{"formula": "tetragonal NaBSe2", "sg": "I-42d", "xc": "PBEsol", "remark": "without LO-TO splitting", "ω_max(Γ) [1/cm]": 603}
{"formula": "orthorhombic Ba4Sr6CoPd", "sg": "Pmmm", "xc": "MACE-MPA-0 (machine-learned potential)", "V/N [Å3/atom]": 49.1}
{"formula": "tetragonal Ag5Al2", "sg": "I4/mmm", "case": "pressure: 2.5 GPa", "xc": "HSE03", "calculated band gap [eV]": 0.00}
{"formula": "CrMn3Ni2", "sg": "Amm2", "case": "+2.4% biaxial strain in the (001) plane", "xc": "r2SCAN", "unit-cell edge length a [angstrom]": 4.124, "b-axis length [angstrom]": 2.474, "lattice parameter c [angstrom]": 12.71, "calculated density [g/cm^3]": 8.559, "mean nearest-neighbor separation [angstrom]": 2.432, "smallest first-neighbour distance of manganese [angstrom]": 2.402}
{"formula": "tetragonal InScSe2", "sg": "P4/mmm", "xc": "PBEsol", "formation enthalpy [eV per atom]": -0.96}
{"formula": "rock salt plutonium arsenide", "experimental value": "saturation moment per atom = 0.335 μB", "xc": "MS1", "net magnetic moment μ [Bohr magnetons per atom]": 2.50}
{"formula": "tetragonal TaBAsO", "sg": "P4/nmm", "case": "lattice parameters set to VBAsO values", "xc": "PBEsol", "calculated band gap [eV]": 0.00}
{"formula": "In2Al3As3Sb2", "sg": "Imm2", "xc": "HSE06", "unit-cell edge length a [angstrom]": 4.261, "b-axis length [angstrom]": 4.262, "lattice parameter c [angstrom]": 30.20, "calculated density [g/cm^3]": 4.716, "mean nearest-neighbor separation [angstrom]": 2.575, "smallest first-neighbour distance of indium [angstrom]": 2.641}
{"formula": "cubic FeGa", "sg": "Pm-3m", "xc": "r²SCAN+SOC", "net magnetic moment μ [Bohr magnetons per atom]": 1.12}
{"formula": "rhombohedral Ti3NiS6", "sg": "R-3", "xc": "PBEsol", "formation enthalpy [eV per atom]": -1.31}
{"formula": "InB6As7", "sg": "R3", "xc": "GFN1-xTB (tight binding)", "elastic stiffness coefficient c13 [GPa]": 62.57, "elastic stiffness coefficient c33 [GPa]": 286.5, "elastic stiffness coefficient c44 [GPa]": 78.69, "Hill-averaged Poisson ratio": 0.221, "Vickers hardness HV from an empirical formula [GPa]": 13.44, "polycrystalline P-wave velocity [km/s]": 6.555}
{"formula": "Hf2Zr3Se4Te6", "sg": "Cm", "xc": "rev-vdW-DF2", "formation enthalpy [eV per atom]": -1.05}
{"formula": "trigonal MgSb2O6 (magnesium antimonate)", "sg": "P-31m", "experimental value": "MgSb2O6 (bystromite, P42/mnm): refractive index = 1.885 (at 589 nm)", "xc": "G0W0+BSE", "BSE refractive index at 589 nm": 1.892}
{"formula": "tetragonal TaMnIr6", "sg": "P4/mmm", "case": "two-up, one-down spin sequence", "xc": "LDA", "remark": "doubtful", "energy relative to the ferromagnetically initialized state [meV per Mn atom]": 56.28}
{"formula": "orthorhombic MnFePtPd", "sg": "Imm2", "xc": "PBEsol", "calculated density [g/cm^3]": 12.64, "mean nearest-neighbor separation [angstrom]": 2.644, "unit-cell edge length a [angstrom]": 3.731, "b-axis length [angstrom]": 3.747, "lattice parameter c [angstrom]": 7.752, "avg. NN distance at the Pd site (12 neighbors) [angstrom]": 2.676}
{"formula": "cubic TiNi3", "sg": "Fm-3m", "experimental value": "TiNi3 (D024, P63/mmc): formation enthalpy = -140 kJ/mol", "xc": "PBEsol", "formation enthalpy [eV per atom]": -0.32}
{"formula": "tetragonal CaRuC", "sg": "P4/nmm", "xc": "PBEsol", "lowest zone-centre optic mode frequency (negative when imaginary) [1/cm]": 89.94}
{"formula": "Se3S", "sg": "C2", "case": "C2 order with 0% unlike pairs", "xc": "r²SCAN+D3(BJ)", "V/N [Å3/atom]": 28.3}
{"formula": "orthorhombic ordered Sc0.2Al0.8N", "sg": "Immm", "case": "under biaxial strain of -2.4% in the (001) plane", "xc": "LAK", "V/N [Å3/atom]": 8.7}
{"formula": "tetragonal AgRu", "sg": "P4/mmm", "xc": "PBEsol", "remark": "doubtful", "largest single-site spin moment (m_max) [μ_B]": 0.178}
{"formula": "InGa6P7", "sg": "R3m", "xc": "MACE-MPA-0 (machine-learned potential)", "bulk modulus K [GPa]": 77}
{"formula": "trigonal Ca2Au2AsSb", "sg": "P3m1", "case": "under biaxial strain of +3% in the (0001) plane", "xc": "r2SCAN", "unit-cell edge length a [angstrom]": 4.672, "lattice parameter c [angstrom]": 7.860, "calculated density [g/cm^3]": 7.497, "mean nearest-neighbor separation [angstrom]": 2.882, "smallest first-neighbour distance of antimony [angstrom]": 2.720, "distance from Sb to its farthest first-shell neighbor [angstrom]": 2.720}
{"formula": "Ti2Ir2CoCuAl2", "sg": "P-4m2", "case": "spins up-up-down", "xc": "LDA", "net magnetic moment μ [Bohr magnetons per atom]": 0.04}
{"formula": "Al2Ga2BP5", "sg": "R3m", "case": "R3m order with 43% unlike pairs", "xc": "HSE06", "V/N [Å3/atom]": 18.6}